Simulation summary

hybrid DFT (HSE06) predicts that Rb4Hg3Sn3F18 in P-3, No. 147 has a calculated minimum direct band gap of 3.23 eV.

DFT (r2SCAN) predicts that Ti2AlB2 in P-6m2, No. 187 has a formation energy per atom of -0.83 eV per atom.

G0W0@r2SCAN (with r2SCAN's spin-orbit coupling added) predicts that LiSbO3 in R3c has a calculated direct QP gap (G₀W₀+SOC) of 4.55 eV and a calculated G0W0+SOC direct–fundamental gap difference of 0.11 eV.

DFT (r2SCAN) predicts that MgBe2V2O8 in P-3, No. 147 has a calculated bandgap of 3.75 eV.